Simulation summary

When the (001) surface of Ba2PbF6 (Immm) (12.8 Å film) is calculated with vdW-DF, the ionization energy is 5.26 eV.

When V substituting for W in a sheet of Ag2WSe4 (1 in 4) is calculated with DFT-HSE06, the ionization energy is 5.70 eV.

When the (100) surface of Fr4OCl2 (I4/mmm) (14.5 Å film) is calculated with r²SCAN+D4, the ionization energy is 2.04 eV.

We ran HISS on a (010) slab of magnesium cadmium zinc telluride (MgCdZnTe3) (Imm2, #44) (8.9 Å thick layer) and found that its ionization energy is 6.22 eV.

We ran TM on a (010) slab of potassium silver gold sulfide (K2AgAuS2) (C2/m, #12) (9.5 Å thick layer) and found that its ionization energy is 4.46 eV.

When a (10-11) slab of barium calcium bismuth bromide (BaCaBiBr) (R-3m, #166) (4.5 Å thick layer) is calculated with DFT-HSE06, the ionization energy is 4.60 eV.

We ran HLE16 on a Cl(S) center in a sheet of SrS2O6 (x_Cl = 25%) (remark: doubtful) and found that its ionization energy is 8.83 eV.

We ran DFT-HSE06 on a (100) slab of sodium copper fluoride (NaCuF3) (Pnma, #62) (8.3 Å thick layer) and found that its ionization energy is 8.40 eV.

We ran DFT-PBEsol on the (010) surface of HgTl2SnI4 (C2/m) (4.6 Å film) and found that its ionization energy is 5.54 eV.

We ran HISS+SOC on a (0001) slab of strontium silver sulfide (SrAg2S2) (P-3m1, #164) (20.7 Å thick layer) and found that its ionization energy is 5.34 eV.

When a (010) slab of Mg2Zn3S4Se (Cm, #8) (5.9 Å thick layer) is calculated with DFT-HSE06, the ionization energy is 6.67 eV.

We ran HSE12 on a (11-20) slab of sodium lutetium oxide (NaLuO2) (R-3m, #166) (9.9 Å thick layer) and found that its ionization energy is 5.37 eV.

We ran DFT-r2SCAN on a (010) slab of barium gold bismuth selenide (BaAuBiSe3) (P2_1/m, #11) (6.4 Å thick layer) (remark: doubtful: the cells may differ in a second way, such as a distortion that only some of them made, so their differences needn't come from the stated change) and found that its ionization energy is 4.45 eV.

We ran DFT (LDA) on a sheet of ordered WSe0.5Te1.5 (Pmc2_1, #26) (2 layers thick) (remark: doubtful) and found that its ionization energy is 4.57 eV.

We ran DFT-HSE06 on a (11-20) slab of yttrium gallium selenide (YGaSe2) (R-3m, #166) (4.0 Å thick layer) and found that its ionization energy is 5.54 eV.

When the (100) surface of Cs2CaClI3 (Immm) (10.7 Å film) is calculated with DFT-r2SCAN, the ionization energy is 5.61 eV.

When a sheet of AsSe2 (C2/m, #12) (2 layers thick) is calculated with rVV10, the ionization energy is 5.19 eV.

When a (100) film of Na3H2I (about 9 Å thick (on the ordered crystal's own axes), with K for the outermost Na) is calculated with DFT (LDA), the ionization energy is 4.34 eV.

When the (001) surface of KAsF6 (C2/m) (12.6 Å film) is calculated with DFT (LDA), the ionization energy is 9.82 eV.

When a (100) slab of sodium gold oxide (Na3AuO2) (P4_2/mnm, #136) (9.7 Å thick layer) is calculated with r²SCAN+D3(BJ)-ATM, the ionization energy is 3.65 eV.

When a sheet of β-InSe (P6_3/mmc, #194) (number of layers: 1) is calculated with rev-vdW-DF2, the ionization energy is 6.18 eV.

When a (11-20) slab of magnesium lead tin sulfide (MgPbSnS3) (P3m1, #156) (9.9 Å thick layer) is calculated with SCAN+rVV10, the ionization energy is 4.47 eV.

We ran DFT-HSE06 on a (100) slab of CdC4N2H4Cl2 (C2/m, #12) (11.5 Å thick layer) and found that its ionization energy is 7.35 eV.

We ran WC on the (110) surface of MgHN (Ama2) (5.3 Å film) and found that its ionization energy is 4.42 eV.

We ran HISS+SOC on a sheet of Y2OBr2 (C2/m, #12) (2 layers thick) (remark: doubtful: this k-mesh is coarse for a metal) and found that its ionization energy is 4.52 eV.

We ran DFT-PBEsol on a (11-20) slab of rubidium lanthanum sulfide (RbLaS2) (R-3m, #166) (6.4 Å thick layer) and found that its ionization energy is 4.02 eV.

When a (11-20) slab of copper iridium sulfide (CuIrS2) (R-3m, #166) (14.3 Å thick layer) is calculated with DFT-PBEsol, the ionization energy is 5.21 eV.

We ran DFT (LDA) on a (11-20) slab of Cd4ZnSSe4 (R3m, #160) (4.2 Å thick layer) and found that its ionization energy is 5.97 eV.

When a (100) slab of GdFeO3-type YVO3 (5.6 Å thick layer) is calculated with DFT-HSE06, the ionization energy is 4.79 eV.

When a (10-11) slab of lanthanum bismuth oxide (LaBiO3) (R-3, #148) (10.2 Å thick layer) is calculated with SCAN, the ionization energy is 5.79 eV.

We ran vdW-DF3-opt1 on a (100) slab of cesium gold germanide (Cs3AuGe4) (Pmmn, #59) (17.8 Å thick layer) and found that its ionization energy is 2.70 eV.

When a (010) film of strontium tungsten oxide (SrWO4) (≈12-Å-thick layer with the outermost O substituted by Se, indices in the ordered crystal's lattice basis) is calculated with HISS, the ionization energy is 6.52 eV.